When CoRuPt2Ni3 (space group Imm2) is calculated with PET-OMat-S (machine-learned potential), the formation energy per atom is 0.01 eV/atom.